Computed values

formula, space group, system, theory, remark, result
"TiN(111) ending in a complete oxygen layer at the would-be nitrogen sites, with every third O atom bonded to H", -, "reaction C5H13O3Si* + H* → C5H14O3Si at a full inhibitor layer of trimethoxy(propyl)silane (bound by Si(nPr)(OMe)3 + H* → SiC5H13O2* + CH4O; 1.8 per nm²), simulation cell cross-section 1.62 nm²", r²SCAN+rVV10, -, H–O separation at the saddle point for the bond that forms 1.16 Å; d_TS(O–H) of the bond cleaved in the reaction 1.32 Å; lower bound on the saddle-point imaginary frequency 859 cm^-1
adsorbed SF4 on the distorted bare c-TaN(100) surface, -, "coverage 0.65 per nm², reacted: split into S (on Ta) and 4 × F (on Ta), 4 S-F bonds opened", r²SCAN+rVV10, "this method missed its lab check; the thin slab distorts; the surface is metastable, as it has a lower form", reactive adsorption energy from the gas (negative if exothermic) -13.49 eV
bare h-La2O3(0001), -, surface O atom (bonded to 3 La; level with the surface's top heavy atom; one of 9 alike), r²SCAN ΔSCF on r²SCAN+rVV10 geometries, "its lab check passed, but had no case like this; the substrate's O line converged slowly", "O 1s XPS shift due to initial-state effects, measured from the substrate's own peak -0.15 eV"
zinc blende aluminum arsenide, F-43m, substitutional vanadium on the Al site, hybrid DFT (HSE06), this method missed its lab check, highest stable charge state 0.00 e; minimum stable charge q_min -1 e
"lanthanum- and tantalum-codoped HfO2, space group Pbcn (No. 60), cation-site fractions 12.5% La and 12.5% Ta", -, "cell and ions relaxed to zero stress, single Hf24La4Ta4O64 SQS cell", r²SCAN+rVV10, -, mean q_B(La) 2.17 e; mean q_B(Hf) 2.73 e; mean q_B(Ta) 3.02 e; mean q_B(O) -1.35 e
"thermal ALD of RuSi on Ru/Si-terminated CsCl-type RuSi(110) from Ru(Me-amd)2(CO)2, then Si3H8", -, "doses: 10 Pa for 2 s then 100 Pa for 10 s, with 5 s purges, Me-amd: N,N'-dimethylacetamidinate", a mean-field microkinetic model on rev-vdW-DF2 (worse than guessing on published processes), "this model missed its lab check; growth from the precursor alone may be false; the model has no sink for the precursor's carbon, so any that stays limits growth; no growth of RuSi, with solid C favoured; that may be false, as this functional puts deposition too far uphill; the precursor alone deposits more if its residues can form a compound", net areal density of Ru atoms added per cycle at 400 °C 0.084 atoms/nm²; net areal density of Si atoms added per cycle at 400 °C 0.13 atoms/nm²
pristine α-Al2O3(0001), -, "reaction Al(CF3COO)* + CF3COOH(g) → Al(CF3COO)2* + H* (on O) at a top Al atom (originally bonded to 3 O), 1.37 nm^2 surface supercell", HSE06-D3(BJ)//r²SCAN+rVV10, not checked against measurements; a state may be metastable, reaction energy for uptake of the ligand -3.06 eV
ferroelectric lithium niobate, -, substitutional As on the Nb site, hybrid DFT (HSE06), the host's gap is unsure, (2-/0) transition level above the valence band 3.60 eV; (2-/0) transition level below the conduction band 1.63 eV
amorphous Si3N4 with 4.3 NH2 and 4.3 NH per nm², -, "H2 adsorbed on a full inhibitor layer of benzotriazole (bound by benzotriazole + NH2* → C6H4N3* + NH3; 3.4 per nm²), 1.16 nm² cell", optB88-vdW//r²SCAN+rVV10, r2SCAN+rVV10 missed its lab check on layers' densities and losses; one patch of a glass that a learned potential made; the slab has a lower form, "adsorption energy for molecular (undissociated) adsorption, negative if favourable -0.19 eV"
low-density amorphous InGaZnO4 (5.24 g/cm³), -, "O atom (bonded to 2 In and 2 Zn; 3.36 Å from the defect) at an O vacancy holding one H (charge -1; as H on metal; the missing O was bonded to 1 In and 2 Zn; nearest metals In at 1.7 Å, Zn at 1.8 Å, Zn at 1.9 Å, Zn at 2.5 Å and Zn at 3.2 Å)", LAK on r²SCAN geometries, "such values missed their lab check; a learned potential made the glass; metals trap two of the electrons, and in HSE06 such forms are almost never as stable as charge +1", ¹⁷O C_Q 1.87 MHz
molybdenum disilicide, I4/mmm, "freestanding 1.81-nm-thick (110)-oriented thin film, 8 monolayers", PBEsol on rescaled r²SCAN geometries, -, N(E_F) 0.363 states/(eV atom)
bare Mo(110), -, "reacted SiMe2(NMe2)2 (split into C5H15N2Si (on Mo) and CH3 (on Mo)), coverage 0.89 per nm²", r²SCAN on r²SCAN+rVV10 geometries, other products may be lower, post-adsorption work function φ 3.45 eV